When gaseous SiMe3(hfac) (name: (hexafluoroacetylacetonato)trimethylsilane) is calculated with ωB97M-V without VV10//ωB97X-D3(BJ) (remark: not checked against measurements), the electronic contribution to the mean static polarizability is 20.0 Å³.
When gaseous BH2(NiPr2) (name: (diisopropylamino)borane) is calculated with ωB97M-V without VV10//ωB97X-D3(BJ) (remark: not checked against measurements), the electronic contribution to the mean static polarizability is 14.7 Å³.
When gaseous MgH(NEt2) (name: (diethylamido)hydridomagnesium) is calculated with ωB97M-V without VV10//ωB97X-D3(BJ) (remark: not checked against measurements), the electronic contribution to the mean static polarizability is 13.4 Å³.